Compound	Case	Functional	Remark	Surface-normal component of the infrared intensity per cell [km/mol]
hydroxylated monoclinic HfO2(-111), with 2.3 terminal OH and 2.3 bridging OH per nm²	band of the antisymmetric Hf-O stretch of O bonded to three Hf and Ru (one mode per cell) at the reacting site after the step O-H* + Ru(EtCp)(dmpd) → O-Ru(EtCp)* + Hdmpd (dmpd = 2,4-dimethylpentadienyl), 1.3 nm² cell	r2SCAN+rVV10	not checked against measurements; the product may have lower forms; less sure, as it couples to atoms that were held	2.3
Si(110) slab with H atoms on the remaining surface sites	band of the bend of SiH bonded to Si (one mode per cell) at the reacting site after the step Si2H5* → SiH* + SiH4(g) (at two bonded surface atoms (Si-Si2H5 and Si-H)), 1.3 nm² surface cell	rev-vdW-DF2	not checked against measurements; the product may have lower forms	0.4
a-InGaZnO$_{4}$ surface at a coverage of 6.9 OH/nm²	band of the twist of SiH2 bonded to N and O (one mode per cell) at the reacting site before the step O-H* + O-SiH2(NEt2)* → (O)2SiH2* + HNEt2 (earlier: SiH2(NEt2)2 binds at O-H and loses NEt2 as HNEt2), 1.2 nm² surface cell	rev-vdW-DF2	not checked against measurements; one small patch, and a learned potential made the glass	0.9
OH-terminated α-cristobalite SiO$_{2}$(101) with 4.9 single Si-OH groups per nm²	band of the bend of CH bonded to two C and Hf (mixed with the C-C stretch of CH bonded to two C and Hf; the 4th highest in wavenumber of 6 such; 4 modes per cell) at the reacting site after the step O-H* + HfCp2Me2 → O-Hf(C5H5)2Me* + CH4, 1.6 nm² surface cell	rev-vdW-DF2	not checked against measurements; the product may have lower forms	370